At the HSE06 level, ordered In₀.₅Al₀.₂₅Ga₀.₂₅P₀.₅As₀.₅ [P1, No. 1] shows an E − E(P2 ordering) of 5.651 meV per atom.